Task: estimate the rev-vdW-DF2 result for the band of the antisymmetric C-H stretch of CH3 bonded to In (4 modes per cell) at the reacting site after the step O-SiMe3* + InMe3 → O-InMe2* + SiMe4 (earlier: SiMe3(NMe2) binds at O-H and loses NMe2 as HNMe2) on α-cristobalite SiO2(101) surface with 4.9 single silanol groups per nm² (simulation cell of 1.6 nm²) (remark: not checked against measurements; the product may have lower forms).
Answer: infrared intensity (per cell, field normal to the surface) 9.5 km/mol